Compound	System	Functional	Energy of the broken-symmetry quartet relative to the broken-symmetry doublet [kJ/mol]
gaseous Co(iPr-dad)2	iPr-dad: 1,4-diisopropyl-1,4-diazabutadiene	PBE0-D3(BJ)	25.6